PBEsol run on CsRb2CdF5 (Immm), -2.25% biaxial strain in the (100) plane finished: energy relative to the unstrained structure = 6.091 meV atom⁻¹, average in-plane normal stress (+ tensile, − compressive) = -1.908 GPa